Simulation summary

Ge(111) with a full top-site H termination (one H per top Ge atom) after adsorbing 9.6 H per nm², 1.25 nm² cell by r2SCAN+rVV10 (remark: a rebuilt layer, which a real surface needn't reach; this method missed its lab check on level shifts) => ΔE_vac vs. the unmodified surface (referenced to the potential deep in the slab) 0.01 eV
rearranged, initially bare monoclinic ZrO2(001) surface in which 5.6 O atoms per nm² have each been replaced by 2 F, 1.07 nm² cell by r2SCAN+rVV10 => ΔE_vac vs. the unmodified surface (referenced to the potential deep in the slab) 0.79 eV
F/Si(111), coverage 1.3 F nm⁻², adsorbed on the clean 2×2 adatom/rest-atom reconstruction, 1.53 nm² cell by RPBE//r2SCAN+rVV10 (remark: r2SCAN+rVV10 missed its lab check on level shifts) => ΔE_vac vs. the unmodified surface (referenced to the potential deep in the slab) 0.23 eV
initially bare GaN(10-10), after replacing 4.1 N per nm² by 3 F each, 0.99 nm² cell by RPBE//r2SCAN+rVV10 => ΔE_vac vs. the unmodified surface (referenced to the potential deep in the slab) 2.46 eV
bromine-modified α-Al2O3(0001) (2.9 O/nm² of the bare surface replaced, each by 2 Br), 1.37 nm² cell by RPBE//r2SCAN+rVV10 (remark: a rebuilt layer, which a real surface needn't reach) => ΔE_vac vs. the unmodified surface (referenced to the potential deep in the slab) 1.89 eV
(000-1) face of 4H-SiC with one H on each top C atom, after adsorbing 24.4 O atoms per nm², 0.98 nm² cell by rev-vdW-DF2//r2SCAN+rVV10 (remark: a rebuilt layer, which a real surface needn't reach; on the hexagonally stacked one of this polytype's two terraces; r2SCAN+rVV10 missed its lab check on level shifts) => ΔE_vac vs. the unmodified surface (referenced to the potential deep in the slab) 0.92 eV
clean Si0.5Ge0.5(100)-p(2×2) with asymmetric dimers after uptake of 19.6 O/nm², 1.23 nm² cell by rev-vdW-DF2//r2SCAN+rVV10 (remark: a rebuilt layer, which a real surface needn't reach; one random arrangement of the alloy; r2SCAN+rVV10 missed its lab check on level shifts) => ΔE_vac vs. the unmodified surface (referenced to the potential deep in the slab) -0.04 eV